Simulation summary

Crystal	Symmetry	Theory	Result
LaMnAl11	C2/m	r²SCAN	elastic modulus c44 50.9 GPa; elastic modulus c55 47.7 GPa; elastic modulus c66 55.3 GPa; elastic modulus c15 0.3 GPa; elastic modulus c25 -6.0 GPa; elastic modulus c35 3.0 GPa
CsMg2P3O10	Pbcn	r²SCAN	elastic modulus c44 33.7 GPa; elastic modulus c55 21.5 GPa; elastic modulus c66 27.1 GPa
L12 CrPt3	-	r²SCAN	elastic modulus c11 332 GPa; elastic modulus c12 189 GPa; elastic modulus c44 105 GPa
MnTeO4	P2/c	r²SCAN+U	elastic modulus c11 202 GPa; elastic modulus c12 105 GPa; elastic modulus c13 111 GPa; elastic modulus c22 195 GPa; elastic modulus c23 89.1 GPa; elastic modulus c33 280 GPa
Al7Se10	R32	r²SCAN+rVV10	elastic modulus c11 50.1 GPa; elastic modulus c12 12.0 GPa; elastic modulus c13 13.8 GPa; elastic modulus c33 72.2 GPa; elastic modulus c44 20.3 GPa; elastic modulus c14 -2.0 GPa
(C2H5N4)(NO3)	Cc	r²SCAN+rVV10	elastic modulus c46 1.0 GPa
Ba2CeCu2Te5	C2/m	r²SCAN+rVV10	elastic modulus c11 51.7 GPa; elastic modulus c12 34.2 GPa; elastic modulus c13 30.5 GPa; elastic modulus c22 78.5 GPa; elastic modulus c23 18.0 GPa; elastic modulus c33 63.3 GPa
Hf2TiNi2Pd2As4	Pm	r²SCAN	elastic modulus c11 205 GPa; elastic modulus c12 106 GPa; elastic modulus c13 91.2 GPa; elastic modulus c22 221 GPa; elastic modulus c23 110 GPa; elastic modulus c33 255 GPa
Ca3La2Ru2	C2/m	r²SCAN	elastic modulus c44 19.0 GPa; elastic modulus c55 17.3 GPa; elastic modulus c66 12.0 GPa; elastic modulus c15 -1.2 GPa; elastic modulus c25 -4.1 GPa; elastic modulus c35 -0.2 GPa
AgZnGaS3	Cm	r²SCAN	elastic modulus c46 -8.3 GPa
CsGaUO2(PO4)2	P-1	r²SCAN	elastic modulus c44 19.3 GPa; elastic modulus c55 17.8 GPa; elastic modulus c66 13.5 GPa; elastic modulus c14 -1.4 GPa; elastic modulus c15 -1.4 GPa; elastic modulus c16 -0.4 GPa
Sc2Mn2Si2C	C2/m	r²SCAN	elastic modulus c44 122 GPa; elastic modulus c55 84.7 GPa; elastic modulus c66 88.8 GPa; elastic modulus c15 24.4 GPa; elastic modulus c25 -0.2 GPa; elastic modulus c35 2.5 GPa
Hf2Ta2C3	C2/m	r²SCAN	elastic modulus c46 -11.9 GPa
KNaGdTaO5	P4/nmm	r²SCAN	elastic modulus c11 203 GPa; elastic modulus c12 39.9 GPa; elastic modulus c13 48.8 GPa; elastic modulus c33 120 GPa; elastic modulus c44 32.2 GPa; elastic modulus c66 33.8 GPa
AgTeO4	P21/c	r²SCAN	elastic modulus c46 -35.9 GPa
Ag2Ge3Te4	C2/m	r²SCAN+rVV10	elastic modulus c44 21.6 GPa; elastic modulus c55 27.5 GPa; elastic modulus c66 53.1 GPa; elastic modulus c15 15.3 GPa; elastic modulus c25 12.4 GPa; elastic modulus c35 9.5 GPa
Ca2Co2Rh2IrB4	Fmmm	r²SCAN	elastic modulus c44 78.1 GPa; elastic modulus c55 98.4 GPa; elastic modulus c66 65.7 GPa
β1-Mg3In	-	r²SCAN	elastic modulus c11 69.3 GPa; elastic modulus c12 32.8 GPa; elastic modulus c13 31.5 GPa; elastic modulus c33 73.6 GPa; elastic modulus c44 21.2 GPa; elastic modulus c14 -1.4 GPa
Ag2CdSnS4	Pmn21	r²SCAN+rVV10	elastic modulus c11 76.3 GPa; elastic modulus c12 47.9 GPa; elastic modulus c13 43.6 GPa; elastic modulus c22 75.5 GPa; elastic modulus c23 50.5 GPa; elastic modulus c33 95.1 GPa
Sc3Ni4Al2	C2/m	r²SCAN	elastic modulus c46 11.7 GPa
CsMnPO3F3	P21	r²SCAN+U	elastic modulus c11 47.3 GPa; elastic modulus c12 15.9 GPa; elastic modulus c13 24.0 GPa; elastic modulus c22 74.3 GPa; elastic modulus c23 23.6 GPa; elastic modulus c33 69.4 GPa
C18H14F4N2O2	P-1	r²SCAN+rVV10	elastic modulus c24 -20.3 GPa; elastic modulus c25 -14.7 GPa; elastic modulus c26 20.6 GPa; elastic modulus c34 -7.1 GPa; elastic modulus c35 -1.3 GPa; elastic modulus c36 3.6 GPa
Mg2Ni9O13	C2/m	r²SCAN+U	elastic modulus c11 323 GPa; elastic modulus c12 121 GPa; elastic modulus c13 127 GPa; elastic modulus c22 331 GPa; elastic modulus c23 116 GPa; elastic modulus c33 286 GPa
Ag2HgI4	P-42m	r²SCAN+rVV10	elastic modulus c11 22.9 GPa; elastic modulus c12 16.2 GPa; elastic modulus c13 18.6 GPa; elastic modulus c33 24.4 GPa; elastic modulus c44 8.2 GPa; elastic modulus c66 6.4 GPa
CoRuAlGe	F-43m	r²SCAN	elastic modulus c11 285 GPa; elastic modulus c12 163 GPa; elastic modulus c44 86.3 GPa
La5Sc2Mg	I4mm	r²SCAN	elastic modulus c11 56.4 GPa; elastic modulus c12 13.0 GPa; elastic modulus c13 27.8 GPa; elastic modulus c33 35.8 GPa; elastic modulus c44 26.0 GPa; elastic modulus c66 12.6 GPa
PdGeTe4	P2/m	r²SCAN+rVV10	elastic modulus c44 37.6 GPa; elastic modulus c55 30.9 GPa; elastic modulus c66 30.1 GPa; elastic modulus c15 0.4 GPa; elastic modulus c25 17.7 GPa; elastic modulus c35 -15.1 GPa
TiMnSi	P-62m	r²SCAN	elastic modulus c11 234 GPa; elastic modulus c12 45.4 GPa; elastic modulus c13 92.4 GPa; elastic modulus c33 188 GPa; elastic modulus c44 116 GPa
C18H30O2	P-1	r²SCAN+rVV10	elastic modulus c24 2.7 GPa; elastic modulus c25 -0.7 GPa; elastic modulus c26 -0.1 GPa; elastic modulus c34 0.0 GPa; elastic modulus c35 1.1 GPa; elastic modulus c36 -0.7 GPa
Sr5OSe4	I4	r²SCAN+rVV10	elastic modulus c11 103 GPa; elastic modulus c12 27.7 GPa; elastic modulus c13 16.9 GPa; elastic modulus c33 96.9 GPa; elastic modulus c44 23.5 GPa; elastic modulus c66 34.1 GPa
KV6O11	P21	r²SCAN+U	elastic modulus c44 94.8 GPa; elastic modulus c55 31.3 GPa; elastic modulus c66 84.6 GPa; elastic modulus c15 -6.4 GPa; elastic modulus c25 -2.7 GPa; elastic modulus c35 7.6 GPa
Ba3Ga2(HPO3)6	R-3	r²SCAN	elastic modulus c11 93.7 GPa; elastic modulus c12 35.1 GPa; elastic modulus c13 48.8 GPa; elastic modulus c33 139 GPa; elastic modulus c44 37.9 GPa; elastic modulus c14 -1.8 GPa